Computed values

| compound | space group | case | theory | surface energy [J/m²] |
|---|---|---|---|---|
| Pt₃Ge | I4/mcm, #140 | (211) surface plane | DFT (r2SCAN) | 1.48 |